At the G0W0@ωB97X-D3(BJ)//ωB97X-D3(BJ) level, gaseous InHF2 (name: difluorohydridoindium) (remark: not checked against measurements) shows an E_B of occupied level 8 (numbered from the HOMO, degenerate levels grouped) of 35.0 eV. According to G0W0@ωB97X-D3(BJ)//ωB97X-D3(BJ), gaseous GaH3(NMe3) (name: trihydrido(trimethylamine)gallium) (remark: not checked against measurements) has an E_B of occupied level 8 (numbered from the HOMO, degenerate levels grouped) of 17.6 eV, an E_B of occupied level 9 (numbered from the HOMO, degenerate levels grouped) of 20.8 eV, an E_B of occupied level 10 (numbered from the HOMO, degenerate levels grouped) of 24.0 eV, an E_B of occupied level 11 (numbered from the HOMO, degenerate levels grouped) of 24.6 eV, an E_B of occupied level 12 (numbered from the HOMO, degenerate levels grouped) of 24.6 eV and an E_B of occupied level 13 (numbered from the HOMO, degenerate levels grouped) of 29.8 eV. According to G0W0@ωB97X-D3(BJ)//ωB97X-D3(BJ), gaseous SnMe(OMe) (name: methoxo(methyl)tin) (remark: not checked against measurements) has an E_B of occupied level 8 (numbered from the HOMO, degenerate levels grouped) of 16.1 eV, an E_B of occupied level 9 (numbered from the HOMO, degenerate levels grouped) of 21.6 eV, an E_B of occupied level 10 (numbered from the HOMO, degenerate levels grouped) of 22.0 eV and an E_B of occupied level 11 (numbered from the HOMO, degenerate levels grouped) of 29.7 eV. According to G0W0@ωB97X-D3(BJ)//ωB97X-D3(BJ), gaseous SnF4(AsH3) (name: (arsine)tetrafluorotin) (remark: not checked against measurements) has an E_B of occupied level 8 (numbered from the HOMO, degenerate levels grouped) of 22.8 eV, an E_B of occupied level 9 (numbered from the HOMO, degenerate levels grouped) of 35.6 eV and an E_B of occupied level 10 (numbered from the HOMO, degenerate levels grouped) of 36.2 eV.